First-principles data

Formula	Space group	Theory	Bulk modulus [GPa]
hexagonal RbMgF3	P6_3/mmc	r2SCAN	65
Hf2TaN4	Fd-3m	r2SCAN	249
Mn2ZrO6	C2/m	r2SCAN+U	196
Rh4GaSi3	R3	r2SCAN	192
Pt8Te	I4/mmm	r2SCAN	236
MgIn5Se8	F-43m	r2SCAN+rVV10	58
LaPtCuIn5	Imm2	r2SCAN	79
Fe5Co6Zn	Immm	r2SCAN	208
CaLaMg2In2	P-3m1	r2SCAN	40
TaVAl	Imma	r2SCAN	171
Ba3MoO6	R-3	r2SCAN	86
Ba3Rh7Zn2	R-3m	r2SCAN	111
V6W5Mo	Immm	r2SCAN	254
MnRuRh4	P4/mmm	r2SCAN	243
Zr3NiIrPdAl3	P-6	r2SCAN	155
LaRh6As4	P-6m2	r2SCAN	187
La4RuIn12	Im-3m	r2SCAN	64
V2PdC	P6_3/mmc	r2SCAN	223
PrRh2B2C	I4/mmm	r2SCAN	204
KP4N7	Pnma	r2SCAN	127
YScCu	P-62m	r2SCAN	68
CuTa2O6	P-1	r2SCAN	114
Zr3PbO	Cmcm	r2SCAN	136
ZrAgAu6	C2/m	r2SCAN	145